At the ωB97M-V//ωB97X-D3(BJ) level, gaseous Al(allyl) (name: (allyl)aluminium) shows a multiplicity of the most stable spin state of 1.

At the HSE06 on r2SCAN geometries level, an In atom (neighbours O at 2.09, 2.14, 2.16, 2.19 and 2.25 Å; nearest metal In at 3.24 Å; 4.52 Å from the defect) at an O vacancy (charge +1; the missing O was bonded to 1 In and 3 Zn; nearest metals In at 2.1 Å, Zn at 2.2 Å, Zn at 2.5 Å, Zn at 2.7 Å and Zn at 3.3 Å) in amorphous mixed oxide of indium, gallium and zinc in the atomic proportions 3:1:1 (remark: not checked against measurements; a learned potential made the glass; it may ionize in a larger cell; this method's Ga and In couplings were 30 to 70% too small in two measured radicals; the isotropic part lacks core polarization; this form is never the stable one in HSE06) shows an isotropic hyperfine constant A<sub>iso</sub> of ¹¹⁵In of 182 MHz, a principal hyperfine parameter A<sub>ii</sub> of ¹¹⁵In (smallest in magnitude) of 181 MHz, a ¹¹⁵In A-tensor principal value (middle by absolute value) of 181 MHz and a ¹¹⁵In hyperfine coupling tensor principal component (largest in magnitude) of 185 MHz.

According to transition-state theory on ωB97M-V//r2SCAN+rVV10, the reaction O-H* + PCl3 → O-PCl2* + HCl on a-Al<sub>2</sub>O<sub>3</sub> with a surface OH coverage of 7.2 per nm² (1.11 nm² cell, gas at 10 Pa) (remark: r2SCAN+rVV10 missed its lab check on sticking probabilities; a lower path may exist; one patch of a glass that a learned potential made; other bonds change too; the slab has a lower form) has a common logarithm of the rate coefficient for the reverse process (per second) at 250 °C of -7.3 and a log10 of the reaction probability per surface collision at 250 °C of -7.4.

According to HSE06 on r2SCAN geometries, an O atom (neighbours Ga at 1.87 Å (which has 4 O), Zn at 1.97 Å (4 O), Zn at 2.18 Å (3 O), In at 2.18 Å (4 O); 2.68 Å from the defect) at an O vacancy holding one H (charge 0; as H on metal; the missing O was bonded to 1 In and 3 Zn; nearest metals Zn at 1.7 Å, Zn at 1.9 Å, Zn at 2.6 Å, In at 2.7 Å and Ga at 3.2 Å) in amorphous-phase InGaZnO<sub>4</sub> (remark: not checked against measurements; a learned potential made the glass; this form is never the stable one in HSE06) has a one-third of the trace of the ¹⁷O hyperfine tensor of -72.9 MHz, a ¹⁷O hyperfine principal value (smallest in magnitude) of -61.1 MHz, an oxygen-17 principal hyperfine parameter A of intermediate magnitude of -61.2 MHz and a largest-magnitude principal component of the oxygen-17 hyperfine interaction of -96.2 MHz.